cassiterite (stannic oxide), substitutional Si on the Sn site (SiSn), q = 0, 2/m 2/m 2/m (D2h) symmetry / DFT (r2SCAN) / mean distance from Si to 6 O neighbours (for the defect's Si) 1.857 Å / net spin moment 0 μB